Calculated properties

Crystal; Symmetry; Method; Remark; ΔE_mix vs. P312 KCdSbCl6 and P312 KCdSbBr6 [meV per atom]
KCdSbBr3Cl3; P1; HSE06; doubtful: it includes the strain energy of another functional's geometry; 0.511